First-principles data

crystal, system, method, remark, result
hydroxylated α-Al2O3(0001) (15.3 bridging OH nm⁻²), "reaction O-Si(OEt)3* + H2O → O-Si(OH)(OEt)2* + EtOH (co-reactant's ligand exchange; following O-H* + Si(OEt)4 → O-Si(OEt)3* + EtOH; the grafted Si is bonded to one O of the surface), cell area 1.37 nm²", transition-state theory on HSE06-D3(BJ)//r2SCAN+rVV10, r2SCAN+rVV10 missed its lab check on barriers, log10 of the first-order rate constant in s⁻¹ for barrier crossing from the adsorbed state at 300 °C -2.8; log10 of the first-order rate constant in s⁻¹ for barrier crossing from the adsorbed state at 400 °C -0.8
α-cristobalite SiO2(101) surface with a single-silanol density of 4.9 nm⁻², "reaction O-Ti(C5H5)(NMe2)2* + O3 → O-Ti(NMe2)2(C5H5O3)* (oxidant's insertion; following O-H* + TiCp(NMe2)3 → O-Ti(C5H5)(NMe2)2* + HNMe2; the grafted Ti is bonded to one O of the surface), 1.63 nm² supercell", transition-state theory on RPBE//r2SCAN+rVV10, not checked against measurements; a higher saddle may lie on the way; an electron probably moves on adsorption; one determinant describes ozone poorly; the surface has already gained unpaired spins, "log₁₀ of the first-order rate constant for reaction from the adsorbed state, in s⁻¹, at 100 °C -0.2; log₁₀ of the first-order rate constant for reaction from the adsorbed state, in s⁻¹, at 200 °C 2.3; log₁₀ of the first-order rate constant for reaction from the adsorbed state, in s⁻¹, at 300 °C 4.0; log₁₀ of the first-order rate constant for reaction from the adsorbed state, in s⁻¹, at 400 °C 5.2"
diamond(111) slab whose top C atoms each bear a single H, "reaction C-H* + ZnEt2 → C-ZnEt* + C2H6 (ligand exchange on a hydrogen-ended surface), 0.88 nm² supercell", transition-state theory on r2SCAN+rVV10, not checked against measurements, "log₁₀ of the first-order rate constant for reaction from the adsorbed state, in s⁻¹, at 300 °C -9.7; log₁₀ of the first-order rate constant for reaction from the adsorbed state, in s⁻¹, at 400 °C -6.4"
clean anatase TiO2(101), "reaction ZrCl4 → ZrCl3* + Cl* (dissociative adsorption), cell area 1.16 nm²", transition-state theory on rev-vdW-DF2//r2SCAN+rVV10, r2SCAN+rVV10 missed its lab check on barriers; a higher saddle may lie on the way, log10 of the first-order rate constant in s⁻¹ for barrier crossing from the adsorbed state at 100 °C 2.4; log10 of the first-order rate constant in s⁻¹ for barrier crossing from the adsorbed state at 200 °C 4.9; log10 of the first-order rate constant in s⁻¹ for barrier crossing from the adsorbed state at 300 °C 6.4; log10 of the first-order rate constant in s⁻¹ for barrier crossing from the adsorbed state at 400 °C 7.6